When plasma-free ALD of Ru on Ru(10-11) with Ru(CH2=CHCH=CH2)(C6H5C2H5) pulsed first, O3 second and H2 third (doses: 10 Pa for 2 s then 100 Pa for 10 s then 100 Pa for 10 s, with 5 s purges, PhEt: ethylbenzene) is calculated with a mean-field microkinetic model on optB88-vdW//rev-vdW-DF2 (worse than guessing on published processes) (remark: this model missed its lab check; the precursor already loosens a ligand as it lands; the model has no sink for the precursor's carbon, so any that stays limits growth; saturation is unsure, as dense layers rebuild the surface), the lower limit of the ALD temperature window (scanned from 50 to 400 °C) is 50 °C.